Calculated properties

When Si occupying one C site near the interface between (1-100)-oriented 4H-SiC and its SiO2 overlayer (on the 4H-SiC side, 2.1 Å from interface 2, site with 4 Si nearest neighbors) is calculated with HISS (remark: one site in one model; includes a wider rearrangement of the stack; its depth differs with its charge; the same calculation in HSE06 missed its lab check), the ε(+2/0) − E_VBM, 4H-SiC is 0.97 eV.